PtMn2Cr (No. 123) | DFT (PBEsol) (remark: doubtful) | C13 122.8 GPa | C33 325.3 GPa | C44 180.0 GPa | highest spin magnetic moment among all atomic sites 2.081 μ_B | isotropic Poisson ratio (VRH) 0.194
Sn2HfSiO6 (R3) | rVV10 | C13 16.02 GPa | C33 27.89 GPa | C44 13.26 GPa | isotropic Poisson ratio (VRH) 0.249